| compound | case | method | result |
|---|---|---|---|
| polar orthorhombic (Pca21) HfO2 with Ti on 6.25% of the cation sites | (111) film at -1% biaxial strain, one quasi-random Hf30Ti2O64 cell | r²SCAN+rVV10 | Z*(Ti), mean 5.17 e; Z*(Hf), mean 5.23 e; Z*(O), mean -2.61 e |
| Hf0.5Zr0.5O2:Ti (Pca2₁, Ti on 6.25% of cation sites) | (111) layer biaxially strained by +2%, one Hf15Zr15Ti2O64 quasirandom cell, no configurational averaging | r²SCAN+rVV10 | Z*(Ti), mean 5.30 e; Z*(Hf), mean 5.28 e; Z*(Zr), mean 5.34 e; Z*(O), mean -2.65 e |